Within DFT-r2SCAN, a La₆ZnSi₂(101) slab [Immm, orthorhombic] is found to have a surface energy per unit area of 0.80 J m-2.